DFT results

DFT (PBEsol) gives PbFCl-type lanthanum fluoride selenide (P4/nmm, tetragonal) (temperature: 300) a maximum directional κ<sub>lat</sub> at room temperature from the phonon BTE with PBEsol force constants of 4.22 W/m·K, a smallest eigenvalue of the κ<sub>lat</sub> tensor at room temperature (PBEsol) of 3.85 W/m·K, an anisotropy factor of κ<sub>lat</sub> at room temperature (maximum/minimum, PBEsol functional) of 1.1, a PBEsol-BTE mean phonon thermal conductivity at room temperature neglecting phonon-isotope scattering of 4.13 W/m·K, a PBEsol-BTE average phonon linewidth normalized by frequency at room temperature of 2.5 % and a phonon mean free path at 50% cumulative lattice thermal conductivity at room temperature (BTE, PBEsol) of 16.3 nm. r²SCAN+rVV10 gives Mo<sub>6</sub>HoSe<sub>6</sub>S<sub>2</sub> (R-3, rhombohedral) a largest principal plasma frequency of 1.93 eV and a plasma frequency ratio (largest/intermediate) of 2.0. linear response in PBEsol predicts that CaPdN (P42/mmc) has a total EPC strength of 0.13. r2SCAN meta-GGA predicts that TlBa2PaO6 (C2/m) has a pressure coefficient of the mean refractive index of -2.89 10⁻³ per GPa, a maximum stress-optic coefficient of 18.16 per TPa, a maximum acousto-optical figure of merit n⁶p²/(ρv³) for longitudinal sound waves of 2.60 10⁻¹⁵ s³/kg and a max. Brillouin FOM (n⁷p²/ρv) of 62.9 10⁻⁹ m² s/kg.